Computed values

Compound, Case, Functional, Remark, Result
the reaction HCO* → CO* + H* on Si-terminated HfSi(210) (axes b < c < a), -, rev-vdW-DF2, not checked against measurements, reaction energy (each species adsorbed separately) 0.21 eV
H-saturated Ge(110) (one H bonded to each top Ge atom) after 8.8 H per nm² has been adsorbed, simulation cell with a 1.36 nm² cross-section parallel to the surface, HSE06//r2SCAN+rVV10, "a rebuilt layer, which a real surface needn't reach; r2SCAN+rVV10 missed its lab check on level shifts", shift of the vacuum level from the unmodified surface (against the potential deep in the slab) 0.08 eV
O vacancy near the interface of SiO₂ on a Si₀.₇₅Ge₀.₂₅(001) layer strained to the Si lattice, "0.9 Å into the Si0.75Ge0.25 from interface 1, total charge 0, reaction: Si-Si + HCl → Si-Cl + H-Si", HISS, "one path at one site in one model; more than one step, with one saddle converged; not checked against measurements", energy of the transition state relative to the neutral site alone and HCl in the gas 1.40 eV
an extra Y atom in amorphous TaC, "relaxed from the largest voids, mean over sites", r²SCAN, a learned potential made the glass, Bader charge of Y (at the easiest hop's saddle) 1.61 e; Bader volume of Y (at the easiest hop's saddle) 13.8 Å³; magnetic moment of Y (at the easiest hop's saddle) 0 μB; distance from Y to its nearest atom (at the easiest hop's saddle) 2.32 Å